Calculated properties

SiH3SiHSiH3 on Ni-terminated δ-Ni2Si(100) (b < a < c setting) with 2.9 PF3 nm⁻² preadsorbed, surface cell area 1.05 nm² by rev-vdW-DF2 (remark: the layer rearranges into a higher form than its reference, and a lower one may exist; an adsorbate has partly split) -> nearest surface Ni distance from adsorbate Si 2.26 angstrom, nearest surface Ni distance from adsorbate H 1.54 angstrom, shortest Si-Si bond length at the adsorbate/surface interface 2.67 angstrom, maximum Si–H bond distance in the adsorbate 1.75 angstrom, length of the longest Si-Si bond within the adsorbed species 2.91 angstrom